At the r²SCAN ΔSCF level, the complex formed by a substitutional selenium dopant and a substitutional tellurium dopant (Se_Si–Te_Si) in silicon (Si) (charge +2, atom: Se with 3 Si at 2.40 Å, part of the defect) (remark: such values missed their lab check, which had only other elements; one k-point can split like atoms by about 0.3 eV) shows an initial-state contribution to the Se 3d core-level shift relative to substitutional Se on the Si site in charge state 0 of 0.11 eV.
According to rev-vdW-DF2, the band of the torsion of OH bonded to Si (one mode per cell) at the reacting site before the step O-HfCl3* + MeOH → O-HfCl2(OMe)* + HCl (earlier: HfCl4 binds at O-H and loses Cl as HCl) on α-cristobalite SiO2(101) with 4.9 single silanols per nm² (1.6 nm² cell) (remark: such values missed their lab check in r2SCAN+rVV10) has a harmonic normal-mode frequency of 501 1/cm.